Calculated properties

Crystal; Space group; Case; Functional; Remark; Result
Rh2Cu7; P-31m; -; r2SCAN+rVV10; -; E_form 0.01 eV/atom
orthorhombic BeMg2SSe2; Imm2; -; PET-OMAD-S (machine-learned potential); without LO-TO splitting; ω_max(Γ) 508 cm^-1
monoclinic SrCaSnPbTe4; P2/m; +3% uniaxial strain along [010]; GLLB-SC; -; average electron effective mass 0.24 m_0
monoclinic CsGdSeS; P2/m; -; SevenNet-l3i5+D3(BJ) (machine-learned potential); -; cell volume per atom 30.8 Å³ per atom
tetragonal CsNa2VSe4; I-42m; -; AM05; -; "Voigt–Reuss–Hill shear modulus 7.22 GPa; Young's modulus (Voigt–Reuss–Hill average) 19.12 GPa; elastic stiffness c11 36.00 GPa; elastic stiffness c12 15.74 GPa; elastic stiffness c13 10.58 GPa"
orthorhombic Al6PSb5; Pmmm; at 6 GPa; PBEsol; -; cell volume per atom 19.2 Å³ per atom
monoclinic Cu7Sn3; C2/m; +3% uniaxial strain along [001]; PBEsol; doubtful: the k-mesh, or the interpolation on it, may be too coarse; "elastic strain energy 0.607 meV/atom; uniaxial stress (tension positive) 0.195 GPa"
cubic PdAl2; Fm-3m; -1.5% biaxial strain in the (110) plane; SevenNet-l3i5 (machine-learned potential); -; "elastic strain energy 2.223 meV/atom; avg. in-plane stress (+ = tension) -1.538 GPa"
monoclinic Nb2TaSiGe5; C2; -; PBEsol; -; elastic Debye temperature θD 486.2 K
Bi3SbTe6; R-3m; at 2 GPa; HSE06; -; calculated smallest valence-to-conduction band gap at the same k-point 0.530 eV
cubic NpIn3; Pm-3m; -; SevenNet-l3i5 (machine-learned potential); -; cell volume per atom 25.0 Å³ per atom
monoclinic Ga4Te2SeS; Pm; +2% uniaxial strain along [010]; Hartree-Fock; doubtful: the cells may differ in a second way, such as a distortion that only some of them made, so their differences needn't come from the stated change; calculated smallest valence-to-conduction band gap at the same k-point 6.508 eV
triclinic AgAu3Hg4S4; P-1; +3% biaxial strain in the (100) plane, other dimensions held; r2SCAN; -; calculated smallest valence-to-conduction band gap at the same k-point 0.858 eV
tetragonal Mo3Ga2; P4/mbm; -; r2SCAN; doubtful: two programs disagree under PBEsol; "extinction coefficient at 589 nm 2.406; extinction coefficient at 193 nm 1.797"
Al4CN2Se; I-42m; -; PBEsol; -; E_form -0.77 eV/atom
monoclinic KVSe2O8; C2/m; -; r2SCAN; -; maximum site-projected spin moment 1.821 Bohr magnetons